First-principles data

Task: estimate the DFT-LDA result for hafnium titanium iron phosphide (HfTiFe3P2) (space group R3m) (remark: doubtful).
Answer: conduction-band effective mass 2.16 mₑ

Q: What does hybrid DFT (HSE06) give for manganese gallium bismuth oxide (MnGa2BiO8) (space group Cmmm)?
A: The maximum local spin moment is 2.677 Bohr magnetons.

Q: What does DFT-LDA give for Hg2PbSeTe2 (space group P3m1) (remark: doubtful: it includes the strain energy of another functional's geometry)?
A: The ΔE_f is -0.07 eV atom⁻¹.

Q: What does r²SCAN+D3(BJ)-ATM give for C4H2N4S4 (space group C2/c) (4.5 GPa) (remark: doubtful)?
A: The m_h* (harmonic average over directions) is 2.254 mₑ.

Q: What does r²SCAN+D3(BJ) give for aluminum gallium sulfide (AlGaS3) (space group R3m)?
A: The conduction-band effective mass is 0.31 mₑ.

Q: What does DFT (PBEsol) give for the Mo-Co compound MoCo7 (space group P-6m2) (remark: without LO-TO splitting)?
A: The highest phonon wavenumber at q = 0 (without LO–TO splitting) is 299 1/cm.

Task: estimate the DFT-LDA result for Ti2PtS6 (space group P-3m1) (remark: doubtful: it includes the strain energy of another functional's geometry).
Answer: ΔE_f -1.13 eV atom⁻¹

Task: estimate the MS0 result for zirconium titanium chromium sulfide (Zr2TiCrS8) (space group P-3m1) (lattice parameters set to Zr2TiTaS8 values).
Answer: net spin moment 0.18 μ_B/atom

Task: estimate the PET-OMat-S (machine-learned potential) result for ordered Mg0.4Cd0.4Zn0.2S (space group Imm2) (remark: without LO-TO splitting).
Answer: highest phonon wavenumber at q = 0 (without LO–TO splitting) 385 1/cm

Q: What does DFT (PBEsol) give for ordered Cs0.5K0.5HCl2 (space group I422) (lattice parameters set to CsKH2Br4 values)?
A: The conduction-band effective mass is 0.46 mₑ.

Task: estimate the B1WC result for cesium copper fluoride (CsCuF6) (space group R-3).
Answer: atomic volume 17.1 Å^3/atom

Task: estimate the hybrid DFT (HSE06) result for the Ni-Al compound Ni5Al7 (space group Amm2).
Answer: density of states within about 0.4 eV of the Fermi energy 0.308 states/eV per atom

Task: estimate the DFT (r2SCAN) result for Mg3SnSe2Te2 (space group R3m) (-1.2% biaxial strain in the (11-20) plane).
Answer: atomic volume 24.7 Å^3/atom

Task: estimate the hybrid DFT (HSE06) result for Ca4N2Se (space group Cmcm) (20 GPa).
Answer: longest N bond length in the first coordination shell 2.451 angstrom and volume strain ε_V -18.06 %

Task: estimate the DFT (PBEsol) result for LiHTe (space group Pmc21).
Answer: average high-frequency dielectric constant 4.266, long-wavelength index of refraction (isotropic average) 2.065 and frequency of the lowest Γ-point optical mode (negative values denote imaginary frequencies) 22.26 1/cm

Task: estimate the mBEEF result for ZnCuAgY3Cd3 (space group P-6).
Answer: density of states within about 0.2 eV of the Fermi energy 0.685 states/eV per atom